Computed values

A (001)-oriented surface of indium monofluoride [P4/nmm] (In-terminated, with 2 F beneath) was studied in r2SCAN+rVV10, where its outer atoms move out from slab middle (In) equals 0.14 Å.
Within DFT (r2SCAN), a (011)-oriented surface of Sc2ZrN [Immm] (terminated by half a plane of Zr, with Sc beneath) is found to have an outer atoms move out from slab middle (Zr) of -0.25 Å.
The (110) surface of Zr4ON [I41md] (ending in half a plane of ON over 2 Zr) was studied in DFT (r2SCAN), where its outer atoms move out from slab middle (O) equals -0.23 Å and its outer atoms move out from slab middle (N) equals -0.34 Å.
Within DFT (r2SCAN), a (010)-oriented surface of indium niobate [P2/c] (terminated by 2 O, with In beneath) is found to have an outer atoms move out from slab middle (O) of 0.02 Å.